Calculated properties

| crystal | symmetry | functional | result |
|---|---|---|---|
| Mn4(PO4)3 | Cc | r2SCAN+U shifted to the HSE06 gap | index of refraction at 11° to the a-axis for a wavelength of 589 nm 1.65; principal refractive index at 589 nm (axis inclined 14° to c) 1.96; b-axis refractive index at 589 nm 2.68 |
| FrHF2 | I4/mcm | r2SCAN shifted to the HSE06 gap | refractive index at 589 nm (E ⊥ c) 1.50; refractive index n_c at 589 nm 1.49 |
| calcium silver selenide (CaAg2Se2) | P-3m1 | r2SCAN shifted to the HSE06 gap | refractive index at 589 nm (E ⊥ c) 2.78; refractive index n_c at 589 nm 2.95 |
| terbium osmium bromide (Tb4OsBr4) | C2/c | r2SCAN+rVV10 shifted to the HSE06 gap | b-axis refractive index at 589 nm 3.17; n(589 nm) nearly ⊥ bc 3.34; principal refractive index at 589 nm (axis inclined 5° to c) 4.18 |
| calcium mercury chloride (CaHg2Cl6) | P-1 | r2SCAN+rVV10 shifted to the HSE06 gap | n (λ = 589 nm, E at 35° to b) 1.81; principal refractive index at 589 nm (axis inclined 37° to c) 1.85; index of refraction at 45° to the a-axis for a wavelength of 589 nm 2.02 |
| C11H11N3O4 | P-1 | r2SCAN+rVV10 shifted to the HSE06 gap | index of refraction at 5° to the a-axis for a wavelength of 589 nm 1.61; principal refractive index at 589 nm (axis inclined 24° to c) 1.98; n (λ = 589 nm, E at 21° to b) 2.03 |
| CsEr6CI12 | R-3 | r2SCAN+rVV10 shifted to the HSE06 gap | refractive index at 589 nm (E ⊥ c) 2.75; refractive index n_c at 589 nm 2.66 |
| Rb4UBr7 | C2/m | r2SCAN+U shifted to the HSE06 gap | principal refractive index at 589 nm (axis inclined 25° to c) 1.67; index of refraction at 41° to the a-axis for a wavelength of 589 nm 1.69; b-axis refractive index at 589 nm 1.73 |
| SnN2F2 | Cm | r2SCAN+rVV10 shifted to the HSE06 gap | index of refraction at 51° to the a-axis for a wavelength of 589 nm 1.61; b-axis refractive index at 589 nm 1.66; principal refractive index at 589 nm (axis inclined 22° to c) 1.72 |
| Ta4S9Br8 | I4mm | r2SCAN+rVV10 shifted to the HSE06 gap | refractive index at 589 nm (E ⊥ c) 1.90; refractive index n_c at 589 nm 2.56 |
| radium lead selenide (RaPb3Se4) | Cmmm | r2SCAN shifted to the HSE06 gap + spin-orbit coupling | refractive index for 589 nm light polarised parallel to the a-axis 4.28; b-axis refractive index at 589 nm 4.41; refractive index n_c at 589 nm 4.44 |
| C15H8N2OS | P21 | r2SCAN+rVV10 shifted to the HSE06 gap | b-axis refractive index at 589 nm 1.72; n(589 nm) nearly ⊥ bc 2.14; principal refractive index at 589 nm (axis inclined 6° to c) 2.37 |